Calculations on the (As<sub>Ga</sub>–C<sub>As</sub>) defect complex in cubic gallium arsenide (in its lowest form at each charge) with DFT-HSE06 yield an elastic dipole P at charge 0, with P<sub>ij</sub> = P δ<sub>ij</sub> (positive for expansion of the host) of -9.7 eV. Calculations on the point defect Re<sub>Si</sub> in zinc-blende Si<sub>0.5</sub>Ge<sub>0.5</sub> (F-43m, #216) (an ordered alloy, in its lowest form at each charge) with DD-r2SCAN (remark: not checked against measurements) yield an isotropic elastic dipole in charge state +1 with the Fermi level at the VBM (positive for lattice expansion) of 2.7 eV. Calculations on the (B<sub>C</sub>–V<sub>C</sub>) defect complex in B1 tantalum carbide (in the lowest form on its migration path) with DFT-PBEsol (remark: a rival form or path lies close; not checked against measurements) yield a triply degenerate eigenvalue of the elastic dipole tensor (> 0 for dilatation of the crystal) of 0.3 eV. With DFT-PBEsol, we obtain for the point defect Ni<sub>Fe</sub> in bcc iron (remark: the same calculation in RPBE missed its lab check) a triply degenerate eigenvalue of the elastic dipole tensor (> 0 for dilatation of the crystal) of 1.6 eV.